Calculated properties

CrFe4 (space group C2/m), (100) face, 5.7 Å thick film by DFT-PBE (remark: doubtful) -> work function φ 3.66 eV
SSe5W3, substitutional bromine impurity at the selenium site (BrSe) (site 2 of 3) in a sheet, 1/20 substitution by DFT-PBEsol (remark: doubtful) -> work function φ 3.58 eV
TaSnS4, sheet by DFT-PBEsol -> work function φ 5.47 eV
tantalum mononitride, (11-20) film, ~9 Å thick, outermost Ta replaced by W by DFT-HSE06 (remark: doubtful: this k-mesh is coarse for a metal) -> work function φ 4.93 eV
NiPd (space group R-3m), (10-10) face, 5.4 Å thick film by DFT-PBE -> work function φ 4.78 eV
Ni2Ag3, (100) film, about 8 Å thick, with Mg for the outermost Ag by DFT-r2SCAN -> work function φ 3.71 eV
ReSTe (space group F-43m), (001) face, 5.0 Å thick film by DFT-PBEsol -> work function φ 4.80 eV
CN2Ti3 (space group C2/m), (100) face, 9.0 Å thick film by DFT-r2SCAN -> work function φ 3.57 eV
GePdPtSi (space group P2_1/m), (010) face, 7.2 Å thick film by RPBE -> work function φ 4.52 eV
tungsten mononitride (space group P6_3mc), (10-10) face, 7.5 Å thick film by PW91 -> work function φ 4.37 eV; vs experiment: WN (phase not stated): work function 5 eV (capacitor top electrode material)
As2Co2La (space group I4/mmm), (101) face, 11.4 Å thick film by DFT-PBE -> work function φ 4.42 eV
dimanganese phosphide (space group P-62m), (10-10) face, 10.4 Å thick film by DFT-PBEsol -> work function φ 4.42 eV
C4Si3Ta (space group P3m1), (11-20) face, 4.7 Å thick film by DFT-r2SCAN -> work function φ 4.41 eV
TaW2 (space group Fmmm), (001) surface, 6.8 Å film by WC -> work function φ 4.65 eV
Zn3Ge (space group I4/mmm), (100) surface, 8.1 Å film by DFT-PBEsol -> work function φ 4.25 eV
C3Nb4Ta2 (space group C2/m), (110) face, 5.9 Å thick film by DFT (LDA) -> work function φ 3.89 eV